Calculated properties

We ran RPBE//rev-vdW-DF2 on atomic Cl adsorbed on Si-terminated tetragonal MoSi2(112) precovered with 3.2 CH per nm² (1.24 nm² cell) (remark: the same calculation in rev-vdW-DF2 missed its lab check on clean surfaces) and found that its E$_{ad}$ (negative = bound) is -3.63 eV and its weakening of adsorption relative to the clean surface (positive if weaker) is -0.18 eV.
We ran RPA@PBEsol//r2SCAN+rVV10 on H$_2$O/Ge(100)-p(2×2), clean surface with buckled dimers (adsorbed as the whole molecule, 0.78 per square nanometre) (remark: this method missed its lab check) and found that its energy of adsorption, negative when adsorption is favorable is -0.45 eV.
When trimethyl(pyrrolidino)silane adsorbed on amorphous Si3N4 with 4.3 NH2 and 4.3 NH per nm² (adsorbed as the whole molecule, 0.86 per square nanometre) is calculated with HSE06-D3//r2SCAN+rVV10 (remark: not checked against measurements; one small patch, and a learned potential made the glass; the surface is metastable, as it has a lower form), the energy of adsorption, negative when adsorption is favorable is -0.94 eV.
We ran r2SCAN+rVV10//rev-vdW-DF2 on Al(EtCp)(CH3)2 adsorbed on Al/Ni-terminated NiAl(110) (remark: the same calculation in rev-vdW-DF2 missed its lab check) and found that its E$_{ad}$ (negative = bound) is -1.60 eV and its E$_f$ [reference phases: Al(s), CH$_4$(g), H$_2$(g)] is 7.60 eV.
When SiCl$_3$F on Si-terminated Mo$_5$Si$_3$(110) is calculated with r2SCAN+rVV10//rev-vdW-DF2 (remark: the same calculation in rev-vdW-DF2 missed its lab check), the E$_{ad}$ (negative = bound) is -0.41 eV and the formation energy relative to HF(g), SiH$_4$(g), HCl(g) and H$_2$(g) is -4.27 eV.
We ran ωB97M-V//r2SCAN+rVV10 on SiH2(NMe2)2 adsorbed on amorphous HfO2 with 6.7 OH per nm² (adsorbed as the whole molecule, 0.84 per square nanometre) (remark: not checked against measurements; one small patch, and a learned potential made the glass) and found that its energy of adsorption, negative when adsorption is favorable is -1.28 eV.
We ran rev-vdW-DF2 on C$_2$H$_2$ on Si-terminated Mo$_3$Si(110) (remark: this method missed its lab check) and found that its E$_{ad}$ (negative = bound) is -2.30 eV and its formation energy referenced to gas-phase CH$_4$ and H$_2$ is 2.21 eV.
We ran RPBE-D3//r2SCAN+rVV10 on disilazane adsorbed on hydroxylated α-Al2O3(0001), with 15.3 bridging OH per nm² (coverage 0.73 per nm², intact) (remark: not checked against measurements) and found that its energy of adsorption, negative when adsorption is favorable is -0.81 eV.
We ran RPBE-D3//r2SCAN+rVV10 on SF6 adsorbed on Si(111), with one H on each top Si atom (coverage 0.87 per nm², intact) (remark: not checked against measurements) and found that its energy of adsorption, negative when adsorption is favorable is -0.15 eV.
We ran ωB97M-V//r2SCAN+rVV10 on NH$_3$ on OH-terminated 4H-SiC(0001), all top-layer Si dangling bonds capped by OH (adsorbed as the whole molecule, 1.02 per square nanometre) (remark: not checked against measurements; an idealized termination) and found that its energy of adsorption, negative when adsorption is favorable is -0.39 eV.
When COF2 adsorbed on bare Cu(111) (coverage 1.14 per nm², intact) is calculated with vdW-DF2 (remark: the same calculation in r2SCAN+rVV10 missed its lab check), the energy of adsorption, negative when adsorption is favorable is -0.18 eV.
We ran r2SCAN+rVV10//rev-vdW-DF2 on NH$_3$ adsorbed on Mo(110) with an O precoverage of 8.0 nm⁻² (in-plane cell area 1.12 nm²) (remark: the same calculation in rev-vdW-DF2 missed its lab check on clean surfaces) and found that its E$_{ad}$ (negative = bound) is -1.24 eV and its weakening of adsorption relative to the clean surface (positive if weaker) is -0.03 eV.
When HfCp2Cl2 adsorbed on TiN(111), with a full layer of O in the places of the next N, and H on one O in three (coverage 1.08 per nm², intact) is calculated with r2SCAN+rVV10 (remark: not checked against measurements; an idealized termination), the energy of adsorption, negative when adsorption is favorable is -1.08 eV.
When CoCp2 adsorbed on Ru(0001), with a full layer of H in fcc hollows (adsorbed as the whole molecule, 0.99 per square nanometre) is calculated with rev-vdW-DF2 (remark: not checked against measurements), the energy of adsorption, negative when adsorption is favorable is -1.15 eV.
When MeOH adsorbed on bare wurtzite ZnO(10-10) (adsorbed as the whole molecule, 0.75 per square nanometre) is calculated with rev-vdW-DF2//r2SCAN+rVV10, the energy of adsorption, negative when adsorption is favorable is -1.28 eV.
We ran r2SCAN+rVV10//rev-vdW-DF2 on cyclo[CH(SiCl3)CHCHCHCH] adsorbed on Si-terminated ZrSi2(021) (axes c < a < b) (remark: the same calculation in rev-vdW-DF2 missed its lab check) and found that its E$_{ad}$ (negative = bound) is -1.68 eV and its formation energy relative to HCl(g), SiH$_4$(g), CH$_4$(g) and H$_2$(g) is 2.40 eV.